Compound  Symmetry  System  Method  Remark  Result
single Ni atom on freestanding monolayer h-BN with a tetravacancy (one B and its three nearest neighbours missing)  -  relaxed adsorption geometry  r2SCAN+rVV10  this method missed its lab check  magnitude of z relative to the sheet midplane 0.00 Å
wurtzite GaN  P6$_3$mc  substitutional Ba impurity at the Ga site (Ba$_{Ga}$)  hybrid DFT (HSE06)  -  r$_{min}$(Ba–N), charge state q = +1 2.37 Å; Ba displacement from the ideal lattice site, charge state +1 0.11 Å; r$_{min}$(Ba–N), charge state q = 0 2.33 Å; Ba displacement from the ideal lattice site, charge state 0 0.24 Å; r$_{min}$(Ba–N), charge state q = -1 2.38 Å; Ba displacement from the ideal lattice site, charge state -1 0.18 Å
a free-standing (111) film of 5 cation layers cut from polar orthorhombic (Pca21) ZrO2  -  polar axis c, 1×2 cell, with 3 × (OH⁻ added on the positive face and H⁺ added on the negative face) per 92 Å² cell  PBEsol on r2SCAN+rVV10 geometries  not checked against measurements  E$_{rel}$ of the parent crystal (reference: bulk monoclinic P21/c) 52.3 meV per cation
TiAl  P4/mmm  interstitial C (C$_{i}$), C incorporated from CH$_4$ with loss of H$_2$, at its preferred site coordinated to 2 Al and 4 Ti  DFT (r2SCAN)  not checked against measurements; run without spin, though r2SCAN would give the crystal moments  dissolution energy neglecting zero-point vibrations 0.57 eV; zero-point-corrected energy of solution ΔE$_{sol}$ 0.02 eV
SiC  P6$_3$mc  slip by 1/3[1-100] on (0001), 6H polytype, glide set, 2% biaxial compressive strain in-plane  DFT (r2SCAN)  -  magnitude of the slip displacement vector 1.742 Å
reaction Ru(acac)2(CO)2* + O* → Ru(acac)(CO)2* + CH3C(O)2CHC(CH3)O* on Ru(10-15)  -  acac: acetylacetonate  optB88-vdW//rev-vdW-DF2  this method puts whole depositions too far uphill  energy of reaction with all species adsorbed separately -1.74 eV
perovskite (SrTiO$_3$)_4 containing 1 substitutional Zr at Ti positions  -  fully strained epitaxial (001) film on SrVO$_3$, P4 phase  r2SCAN+rVV10  not checked against measurements; for one orientation of the dopants  oxygen character of the valence-band-edge states 0.96; fraction of Ti character at the bottom of the conduction band 0.96
[MnCl$_2$(H$_2$O)$_4$]⁺/⁰ couple in water  -  -  PBE0-D3(BJ)/SMD//B3LYP-D4 with no outer waters and a literature proton hydration energy  the same calculation in ωB97M-V/SMD missed its lab check; the method's mean absolute error on like measurements is 0.38 V  standard redox potential (vs. SHE) 1.46 V
Be-doped wurtzite ZnO with Be on 8.33% of cation sites  -  (0001) film, equibiaxial strain +2%, one SQS realization, cell contents Zn$_{44}$Be$_4$O$_{48}$  DFT (r2SCAN)  the same calculation in r2SCAN+rVV10 missed its lab check  high-frequency dielectric constant perpendicular to the c axis 4.18; ε$_∞$,∥ 4.19
gas-phase reaction Ta((CH3)3CN)(N(CH3)2)3 → Ta((CH3)3CN)(CH3NCH2)(N(CH3)2) + HN(CH3)2  -  -  transition-state theory on ωB97M(2)//PBE0-D3(BJ) with Lindemann falloff  the same calculation in ωB97M-V missed its lab check on main-group rates; the saddle lies below the separated products  log k upper limit (base 10, k in s⁻¹) at 300 °C and 100 Pa N$_2$ -4.8
hydroxylated α-Al2O3(0001), with 15.3 bridging OH per nm²  -  ordered monolayer of the aminosilane C12H29NSi (O-H* + R-SiMe2(NMe2) → O-SiMe2R* + HNMe2, R = octyl), 2.56 molecules per nm², 2 per cell  r2SCAN+rVV10 on rev-vdW-DF2 geometries  not checked against measurements  reaction energy per molecule relative to the uncoated surface and gas-phase molecules (negative = favorable) -0.84 eV
α-cristobalite SiO$_2$(101) with a surface NH$_2$ density of 4.9 nm⁻²  -  surface N atom (bonded to 2 H and Si; level with the surface's top heavy atom; one of 4 alike)  r2SCAN ΔSCF on r2SCAN+rVV10 geometries  its lab check passed, but had no case like this; one of several forms of this termination; the surface is metastable, as it has a lower form  nitrogen 1s ionisation energy referred to the vacuum level and calibrated against one measured line 403.10 eV
amorphous indium gallium zinc oxide with an atomic ratio of In:Ga:Zn = 5:1:6  -  O atom (neighbours Zn at 1.98 Å (which has 5 O), Zn at 1.99 Å (5 O), Zn at 2.00 Å (5 O), In at 2.12 Å (5 O)), sample 4, generated by quenching, no defect introduced, smeared by 1 eV, energy axis anchored to the peak position measured for ZnO  r2SCAN with half a core hole  such values missed their lab check; a learned potential made the glass  photon energy of the 5th of 5 absorption maxima at the oxygen K edge 546.6 eV
amorphous Ga$_2$O$_3$ (a-Ga$_2$O$_3$)  -  O atom (neighbours Ga at 1.88 Å (which has 5 O), Ga at 1.91 Å (5 O), Ga at 1.99 Å (5 O)), defect-free, melt-quenched sample 1  LAK ΔSCF on r2SCAN geometries  not checked against measurements; a learned potential made the glass  O 1s core-level binding energy shift relative to the O average in the defect-free film -0.91 eV
isolated neutral Ge–Y diatomic system  -  lowest state found, referenced to the free atoms  scalar-relativistic Hartree-Fock  not checked against measurements  V(r = 0.3 Å) 8015.9 eV; V(r = 0.35 Å) 5413.0 eV; V(r = 0.4 Å) 3762.9 eV; V(r = 0.45 Å) 2683.7 eV; V(r = 0.5 Å) 1980.7 eV; V(r = 0.6 Å) 1092.0 eV
amorphous oxide of Ga and Zn in the atomic ratio 1:1  -  Zn atom (neighbours O at 1.98, 1.99, 2.02 and 2.09 Å; nearest metal Ga at 2.98 Å; 4.38 Å from the defect) at an O vacancy (charge +1; the missing O was bonded to 4 Zn; nearest metals Zn at 1.9 Å, Zn at 1.9 Å, Zn at 2.1 Å, Zn at 2.8 Å and Ga at 3.3 Å)  HSE06 on r2SCAN geometries  not checked against measurements; a learned potential made the glass; the isotropic part lacks core polarization; this form is never the stable one in HSE06  isotropic ⁶⁷Zn hyperfine coupling constant 13.1 MHz; smallest-magnitude principal value of the ⁶⁷Zn hyperfine tensor 12.5 MHz; ⁶⁷Zn hyperfine coupling A$_{yy}$ (intermediate-magnitude principal value) 12.9 MHz; ⁶⁷Zn hyperfine tensor eigenvalue of greatest magnitude 13.8 MHz
IrAl  Pm$\bar{3}$m  randomly placed interstitial O atoms, 6.1 defects per 100 lattice sites  DFT (PBEsol)  a cell changed shape, which a film might not allow; not fully relaxed  ρ$_{calc}$ 13.1 g/cm3; volumetric strain with respect to the ideal crystal with an equal number of sites (error bar of at least 0.5 percentage points) 5.0 %
diffusion of the Al self-interstitial along the coincidence interface of IrAl(110) with Ta-terminated WC-type TaN(0001)  -  matched at 9:16 surface cells, rotated by 5.9°, TaN strained by -0.4% and -4.2%  DFT (r2SCAN)  this method missed its lab check; an idealized interface  migration energy along [001] 1.82 eV; migration energy along [1$\bar{1}$0] 1.82 eV; migration barrier along the easiest direction, referenced to bulk 1.23 eV; migration barrier in the easiest direction minus the bulk's, plus the segregation energy -2.88 eV
MoSi2  I4/mmm  C11b structure, in tension along [101], other stresses relaxed  DFT (r2SCAN)  past the first instability in r2SCAN  minimum phonon frequency over q-points commensurate with a small supercell at a tensile strain of 12.5% (excluding acoustic modes at Γ, imaginary given as negative) -1.46 THz
reaction Ir(acac)(CO)2* + O* → Ir(acac)(CO)* + CO2* on Ir(111) precovered with 5.0 O per nm²  -  1.61 nm² cell, acac: acetylacetonate  RPBE//rev-vdW-DF2  the barrier may be too high, as the path starts above the reactants' lowest state; the barrier may be too low, as DFT didn't follow the whole path; DFT didn't follow the whole path  barrier height from the separately adsorbed reactants 2.33 eV
Cu$_2$O(100) with 5.6 bridging OH/nm² (model of native copper oxide)  -  reaction O-H* + Ru(tmm)(CO)3 → O-Ru(CO)3(tmm·H)* (Ru(tmm)(CO)3 = tricarbonyl(trimethylenemethane)ruthenium) at a full inhibitor layer of bis(dimethylamino)dimethylsilane (bound by SiMe2(NMe2)2 + H* → SiC4H12N* + C2H7N; 1.4 per nm²), surface cell area 1.43 nm², p = 10 Pa  transition-state theory on HSE06-D3(BJ)//r2SCAN+rVV10  not checked against measurements; the product can fall back, so it assumes a further step that takes 1 s; with estimated vibrations  log₁₀ of the net reaction rate per surface site (s⁻¹) at 150 °C, side reactions ignored -19.2; log₁₀ of the net reaction rate per surface site (s⁻¹) at 250 °C, side reactions ignored -18.2; log₁₀ of the net reaction rate per surface site (s⁻¹) at 350 °C, side reactions ignored -17.5
unmodified tungsten (110)  -  ordered monolayer of the thiol C11H24S (R-SH → RS* + ½ H2, R = undecyl), packing density 4.72 molecules/nm², 1 per supercell  BEEF-vdW on rev-vdW-DF2 geometries  this kind of calculation missed its lab check; such changes were mostly too negative  change in work function after coating (Δφ) -1.95 eV
CuAl$_2$  I4/mcm  off-center Zr on Cu's site  r2SCAN + defect scattering theory  not checked against measurements; a host atom left its site as it relaxed; may depend on the cell's size  direction-averaged residual resistivity per atomic percent in the dilute limit 16.2 μΩ cm per at.%; dilute-limit defect resistivity per at.% for current along a 16.6 μΩ cm per at.%; out-of-plane (c-axis) residual resistivity per at.%, dilute limit 15.4 μΩ cm per at.%
gas-phase reaction SiMe3(hfac) → SiMe3 + hfac  -  hfac: hexafluoroacetylacetonato  CCSD(T)//PBE0-D3(BJ)  not checked against measurements  reaction enthalpy for bond cleavage at 298 K 449.1 kJ mol⁻¹
silicon-rich hydrogenated amorphous silicon nitride (SiN:H) with 13% H (modelled as Si52N56H16)  -  reaction Si-H + H2O → Si-OH + H2 of one molecule with one Si-H bond, at one 1.48 Å bond picked as typical, with the attacked Si bonded to 1 H, 2 N and 1 Si, and the leaving H to 1 Si  r2SCAN+rVV10  barely checked against measurements; the glass is a bond-switching model; probably about 0.2 eV too low, to judge by coupled cluster on molecules  energy of the activated complex relative to the free gas and the bare glass 1.30 eV; activation energy relative to the molecule's lowest-energy state next to the bond 1.47 eV
wurtzite Al$_{0.75}$Sc$_{0.25}$N:Si with 12.5% cation-site substitution and 4.17% of cation sites vacant for charge compensation  -  no applied stress, one quasirandom Al$_{28}$Sc$_{12}$Si$_6$N$_{48}$ supercell, single-domain homogeneous reversal by way of the h-BN-type structure  DFT (PBEsol)  the same calculation in r2SCAN+rVV10 missed its lab check; real films switch at far lower fields  E$_c$,int from the path's maximum slope, forward direction 16.6 MV/cm; intrinsic coercive field from max. dE/dP along the path, backward switching 17.2 MV/cm
interstitial O in amorphous In-Ga oxide (In:Ga = 1:5)  -  at a site where it rests at charge 0 as a peroxide ion, with O bonded to Ga at 1.89 Å, In at 2.19 Å, and O bonded to Ga at 1.92 Å, Ga at 1.99 Å  HISS  a learned potential made the glass; not checked against measurements, and a related check on crystals missed; a single hole may be bound too weakly; one site in one model; a lower form of another sort isn't counted  effective electron correlation energy (U) -0.99 eV
amorphous oxide of Ga and Zn in the atomic ratio 1:5  -  Zn atom (bonded to 3 O and 1 H; to 3 O without the defect; 1.78 Å from the defect) at interstitial H (charge -1; as H on metal; nearest metals Zn at 1.6 Å, Zn at 1.8 Å, Zn at 1.9 Å, Zn at 3.3 Å and Zn at 3.4 Å)  HSE06 on r2SCAN geometries  such values missed their lab check; a learned potential made the glass; usually not the lowest form at this charge  ⁶⁷Zn quadrupole coupling constant (C_Q) -27.2 MHz
process e⁻ + Se(NH$_2$)$_2$ → Se(NH$_2$)⁻ + NH$_2$ (DEA, gas phase)  -  -  B2GP-PLYP-D3(BJ)//ωB97X-D3(BJ)  not checked against measurements  E$_{th}$ (thermochemical, 0 K) 0.94 eV
gas-phase ion-pair formation e⁻ + ZrCpMe → ZrMe⁺ + Cp⁻ + e⁻  -  -  CCSD(T)//ωB97X-D3(BJ)  not checked against measurements  E$_{th}$ (thermochemical, 0 K) 9.08 eV
Al(C$_2$H$_5$)$_2$I on the Al-terminated (110) surface of Al$_3$Ta  -  -  r2SCAN+rVV10//rev-vdW-DF2  the same calculation in rev-vdW-DF2 missed its lab check; some starts fell apart, so it may be short-lived  adsorption energy, with more negative values meaning stronger binding -1.94 eV; formation energy relative to Al(s), CH$_4$(g), HI(g) and H$_2$(g) 0.16 eV
cyclo[CH(SiI$_3$)CHCHCHCH](ads) → cyclo[CH(SiI$_2$)CHCHCHCH](ads) + I(ads) over Si-terminated NbSi$_2$ (10$\bar{1}$2)  -  -  RPBE//rev-vdW-DF2  not checked against measurements; a bond is so stretched that an adsorbate may be little more than its pieces  energy of reaction with all species adsorbed separately -1.25 eV